First-principles data

compound	symmetry	method	result
SrZn2	Imma	r2SCAN	density 5.18 g/cm³; energy above competing phases -16 meV/atom; cohesive energy 1.83 eV/atom; states at Fermi level 0.52 per eV per atom
AgCrF5	Pmmm	r2SCAN+U	volume 14 Å³/atom
CeAsTe	Pnma	PBE	magnetic moment 0.0 μB/atom
Ag2BiNbO6	R3	r2SCAN	density 7.22 g/cm³; energy above competing phases 118 meV/atom; cohesive energy 4.48 eV/atom